First-principles data

orthorhombic Ga₉Rh₂Mg₃ (Immm, No. 71)
functional: r2SCAN
width of the hyperbolic region: 0.00 eV
avg. Im ε_inter for λ from 800 to 2500 nm: 39

tetragonal Ti₈Sb (I4/mmm, No. 139)
functional: r2SCAN
width of the hyperbolic region: 0.00 eV
avg. Im ε_inter for λ from 800 to 2500 nm: 47

tetragonal RhNb₂Ti (P4mm, No. 99)
functional: r2SCAN
width of the hyperbolic region: 0.00 eV
avg. Im ε_inter for λ from 800 to 2500 nm: 67

monoclinic GaAuCa₄ (C2/c, No. 15)
functional: r2SCAN
width of the hyperbolic region: 0.00 eV
avg. Im ε_inter for λ from 800 to 2500 nm: 34